Crystal, Symmetry, Theory, Result
monoclinic Cs2Zn3SnP4, No. 8, HSE06, computed energy gap 0.82 eV
(01-11)-oriented trigonal Mg2Al2Se4S surface, No. 156, r2SCAN+rVV10, surface energy per unit area 0.63 J/m2
monoclinic Ag2Ga2TeSe3, No. 5, r²SCAN, computed energy gap 0.80 eV
monoclinic Th2Mo2C3, No. 12, r²SCAN, density 10.27 g/cm3; decomposition energy (negative if stable) -67 meV per atom; cohesive energy 6.94 eV/atom; density of states at the Fermi level 0.33 per eV per atom
orthorhombic BaYCuS3, No. 63, r²SCAN, "lattice thermal conductivity along the a axis at room temperature from the Boltzmann transport equation with r2SCAN 3.49 W/m·K; lattice contribution to the thermal conductivity along b at room temperature (Boltzmann transport, r2SCAN meta-GGA) 1.71 W/m·K; κ_L,c(300 K) from DFT (r2SCAN) + phonon BTE 2.23 W/m·K; phonon mean free path at which the normalized cumulative κ_L reaches 0.5 (BTE with r2SCAN, T = 300 K) 15.2 nm; isotropic average of the lattice thermal conductivity tensor at room temperature without isotopic disorder (phonon Boltzmann equation, r2SCAN meta-GGA) 2.49 W/m·K; four-phonon contribution to the total scattering rate of heat-carrying phonons at room temperature (BTE, r2SCAN) 14.5 %"
Y6TeO12, R-3, "AMSET without the carriers' screening of phonons (r2SCAN's bands fitted to HSE06's, with spin-orbit coupling)", electron mobility at 900 K (AMSET) 2 cm²/(V s); maximum n-type power factor at 900 K (AMSET) 1.2 μW/(cm K²); AMSET thermopower at n = 10¹⁹ cm⁻³ and T = 900 K -383 μV/K; maximum figure of merit zT under electron doping at 900 K using an assumed lattice thermal conductivity 0.10; AMSET-calculated n-type mobility at 900 K along the axis with the second-highest mobility 2 cm²/(V s); Fröhlich scattering rate for electrons in the pristine material at 900 K 720.3 per ps
(103)-oriented tetragonal SrZn2Ge2 surface, No. 139, r²SCAN, surface energy per unit area 0.57 J/m2
orthorhombic GaOF, No. 31, "HSE06 with spin-orbit coupling where it matters, at 300 K", hole density-of-states effective mass (HSE06) 2.29 m_0